Crystal & Space group & Theory & Remark & Total magnetic moment per atom [μB/atom] \\
\hline
Fe2VAl & Fm-3m & r2SCAN & - & 0.00 \\
LiCrO2 & C2/c & r2SCAN+U & - & 0.00 \\
Ba3SrO3 & Pmmn & r2SCAN & - & 0.00 \\
hexagonal Hf₃TiN₅ & P6₃/mmc, no. 194 & r2SCAN & - & 0.00 \\
La2In3N5 & Cmc21 & r2SCAN & - & 0.00 \\
monoclinic AuSbO & C2/c, no. 15 & r2SCAN+rVV10 & - & 0.00 \\
orthorhombic Cr₂Zn & Cmme, no. 67 & r2SCAN & - & 0.00 \\
pyroxene-type BiGaO₃ & - & r2SCAN & - & 0.00 \\
trigonal MgGa₂O₂ & P-3m1, no. 164 & r2SCAN & - & 0.00 \\
BaCu2O3 & I41/amd & r2SCAN & - & 0.00 \\
MgVN2 & P21/c & r2SCAN+rVV10 & the magnetic order is undecided & 0.25 \\
monoclinic TiW₂O₇ & C2/c, no. 15 & HSE06+D3 & - & 0.20 \\